Calculated properties

formula, space group, system, functional, remark, result
ZnInGaO4, R3m, "V on Zn's site, ordered model, charge +1, 2 unpaired electrons", HSE06, its small supercell probably lowers the symmetry, V self-force constant along the softest principal axis 16.6 eV/Å²; V self-force constant in the principal direction of intermediate stiffness 24.1 eV/Å²; largest eigenvalue of the on-site force-constant matrix of V 24.1 eV/Å²
carbon at the Σ3 (111) coherent twin boundary with a [1-10] tilt axis in fcc rhodium, -, 1.33 solute atoms per nm², PBEsol, the same calculation in r2SCAN missed its lab check; the solute's site lies off the boundary plane, "minimum segregation energy over all sites, relative to the most stable bulk Rh site (negative if bound) 0.00 eV"
SiO2 on (110)-oriented Si, -, O atom (bonded to 2 Si at 1.60 to 1.65 Å with an angle of 159°; 2.9 Å from the defect's centre; 0.4 Å into the amorphous SiO2 from the interface) at interstitial H (charge -1; 1.1 Å into the amorphous SiO2 from the interface) in a stack, PBEsol ΔSCF on HSE06 geometries, atoms' shifts narrowly missed their lab check; one small model of the interface, O 1s core-level shift with respect to the mean binding energy in the interior of a-SiO2 without the defect -1.41 eV; O 1s initial-state shift with respect to the average binding energy in the interior of the amorphous SiO2 without the defect -0.37 eV; screening contribution to the O 1s binding-energy shift with respect to the average inside the a-SiO2 without the defect -1.04 eV
"AbC CbA-stacked ZrSSe/PtSe2 heterobilayer with ZrSSe on top, ordered Se-Zr-S from the bottom", -, "sites lettered from the bottom, anions in capitals, strained to a common lattice", HSE06-D3(BJ) on r2SCAN+rVV10 geometries, not checked against measurements, potential step (top vacuum minus bottom vacuum) -61.3 mV
rutile GeO2, P42/mnm, "Ir on Ge's site, in its lowest form at each charge", r2SCAN, the supercell may bias an open shell's anisotropy; not checked against measurements, "minimum eigenvalue of the elastic dipole tensor P(q = +1), electron chemical potential at the VBM (positive for a defect that expands the host) 5.4 eV; median eigenvalue of P_ij for q = +1 and E_F = E_v (positive = lattice expansion) 6.2 eV; largest principal elastic dipole component, q = +1, Fermi level referenced to and set at the VBM (positive sign for lattice dilation) 13.1 eV"
substitutional lithium on an nickel site in a-Ni50Zr50, -, mean over sites, r2SCAN, this method missed its lab check; a learned potential made the glass; only 1 site gave a value; sites were chosen for an easy hop of the host's atom, excess activation energy of vacancy-mediated hopping over Ni's own (hop barrier difference less vacancy binding) -0.33 eV
amorphous In-Ga oxide (In:Ga = 2:1), -, "In atom (bonded to 5 O; to 6 O without the defect; 2.58 Å from the defect) at an O vacancy holding one H (charge +1; as H on metal; the missing O was bonded to 4 In; nearest metals In at 2.2 Å, In at 2.2 Å, In at 2.4 Å, In at 2.6 Å and In at 3.6 Å)", LAK on r2SCAN geometries, "such values missed their lab check, which had only other elements; a learned potential made the glass", ¹¹⁵In quadrupolar coupling constant C_Q -248 MHz
HfZrO4, Pc, "N_O–Sc_Hf complex, polar orthorhombic phase, Hf and Zr in alternate (001) planes, charge +1, spin 1/2, on the O site with 2 Hf and 1 Zr at a mean 2.11 Å, about C1 symmetry, nucleus: N with 1 O at 1.39 Å, 1 Sc at 2.08 Å and 1 Zr at 2.21 Å, part of the defect and with the most spin", DD-PBE0 on HSE06 geometries, -, a_iso(¹⁴N) 26.7 MHz; ¹⁴N anisotropic hyperfine constant b (A∥ = a + 2b) 39.3 MHz; C_Q(¹⁴N) -7.23 MHz; spin density integrated over the atom's Voronoi cell 0.767 electrons
O interstitial in an amorphous In-Ga mixed oxide (In:Ga = 1:2 by moles of metal), -, mean over sites, HSE06, a learned potential made the glass; not checked against measurements; it may sooner change its charge at most sites; a lower hop is often missed, "lowest single-hop barrier (charge 0, the O-O bond passes to another pair of O) 1.50 eV"
β-Ga2O3, C2/m, "Tc on Ga's site, charge +3, spin 1/2, on the Ga site with 4 O at a mean 1.84 Å, about Cs symmetry, nucleus: Ga with 4 O at 1.81 to 1.97 Å, 3.16 Å from the atom with the most spin, mean of 2 alike", PBEsol on HSE06 geometries, -, ⁶⁹Ga nuclear quadrupole coupling eQV_zz/h 52.2 MHz; spin density integrated over the atom's Voronoi cell 0.008 electrons
amorphous Al3O3N, -, "one N2 molecule, at one cell's bottleneck, in a ring of 5 Al, 2 N and 3 O atoms, centred 2.01 Å from the nearest atom of the undisturbed glass, closest contact N to O 2.15 Å", PBE0-D3(BJ) on r2SCAN+rVV10 geometries, "not checked against measurements; a learned potential made the glass; bonds of the glass change; for the intact gas, which may also react with the glass; the gas is partly an ion, which semilocal DFT favours; a lower path may be missing", "permeation activation energy E_P (maximum along the most favorable pathway through the glass, measured from the free gas) 5.52 eV; overall diffusion barrier along the optimal minimum-energy path (MEP) through the glass, referenced to the lowest-energy site 3.41 eV"
4H-SiC, P63mc, "Si_C–F_i complex, 4H polytype, charge 0, spin 1/2, on the hexagonal site of C, about Cs symmetry, nucleus: Si with 3 C at 1.84 to 1.91 Å, 1 F at 2.07 Å and 1 Si at 2.22 Å, 2.22 Å from the atom with the most spin", HSE06, this charge is never the stable one, spin density integrated over the atom's Voronoi cell 0.082 electrons; net s-electron spin within the atom's projector augmented-wave sphere 0.006 electrons; integrated p spin density inside the atomic PAW sphere 0.040 electrons; d-projected spin magnetization within the atom's PAW sphere 0.006 electrons
decomposition of SiBrCl* into SiBr* and Cl* over the Mo/Si-terminated (110) facet of MoSi2 in its tetragonal phase, -, -, rev-vdW-DF2, the saddle is mainly another motion than the bond's breaking, "Cl–Si distance in the transition state, breaking bond 2.17 Å; ν_imag of the transition state (magnitude, slab frozen) 33 cm-1; net Bader charge of the adsorbate at the transition state -0.42 e; ZPVE correction to the forward barrier height -0.02 eV"
elementary step CHNH* + * → HCN* + H* on Ni2Al3(10-11) with Al termination, -, -, r2SCAN+rVV10//rev-vdW-DF2, not checked against measurements, "surface reaction energy ΔE, each adsorbate in its own cell 0.25 eV"
the gas-phase abstraction Al(N(CH3)2)3 + Cl → Al(CH3NCH2)(N(CH3)2)2 + HCl, -, -, ωB97X-D3(BJ), -, length of the reacting C–H bond in the first reactant 1.11 Å; MBO(C–H) for the reacting bond in the first reactant 0.95; Al partial charge in the first reactant (Hirshfeld scheme) 0.58 e; Hirshfeld (stockholder) charge on the carbon atom at the site of reaction in the first reactant -0.07 e
surface reaction MoOF4_ads → MoF4_ads + O_ads on Mo(110) with 3.6 × 10¹⁴ cm⁻² of preadsorbed C2H5, -, 1.12 nm² cell, harmonic transition-state theory on optB88-vdW//rev-vdW-DF2, "the same calculation in rev-vdW-DF2 missed its lab check on clean surfaces' barriers; may be too fast, as any rise to the separated fragments isn't counted", "log10 of the reactive sticking coefficient at 300 °C, neglecting site blocking by the layer 0.0"